As measured, VP (P63/mmc) has a formation enthalpy of -255.2 kJ/mol (298 K, relative to red phosphorus). We ran PET-OMat-S (machine-learned potential) on NiAs-type VP (P63/mmc, No. 194) and found that its formation energy is -0.84 eV/atom.
When ordered W0.75Mo0.25 (Cmmm, No. 65) is calculated with r2SCAN meta-GGA, the formation energy is 0.01 eV/atom.
When SrLaZnSbO6 (F-43m, No. 216) is calculated with MACE-MPA-0+D3(BJ) (machine-learned potential), the formation energy is -2.50 eV/atom.
When H4CoO2BrCl (Cm, No. 8) is calculated with DFT (PBE), the formation energy is -0.83 eV/atom.
When Pb2SrF6 (I4/mmm, No. 139) is calculated with SevenNet-0 (machine-learned potential), the formation energy is -2.73 eV/atom.
When GdPm4Al15 (R-3m, No. 166) is calculated with PBE+U, the formation energy is -0.41 eV/atom.
We ran WC on InGa3Al2N6 (Cm, No. 8) (remark: doubtful: it includes the strain energy of another functional's geometry) and found that its formation energy is -0.75 eV/atom.
We ran PBE+U on MnFeIr2O6 (C2/m, No. 12) and found that its formation energy is -1.14 eV/atom.
When SnGe (P3m1) is calculated with r2SCAN+D3(BJ) (remark: doubtful: it includes the strain energy of another functional's geometry), the formation energy is 0.09 eV/atom.
In experiments on SrZrO3 (Pnma), the formation enthalpy is -1767.3 kJ/mol (298 K). We ran rVV10 on SrZrO3 (P4mm) (remark: doubtful: it includes the strain energy of another functional's geometry) and found that its formation energy is -3.50 eV/atom.
We ran PET-OMat-S (machine-learned potential) on Hg3SeTe2 (C2221, No. 20) and found that its formation energy is -0.17 eV/atom.
When ordered K0.25Li1.75O (P-43m, No. 215) is calculated with DFT (PBE), the formation energy is -1.55 eV/atom.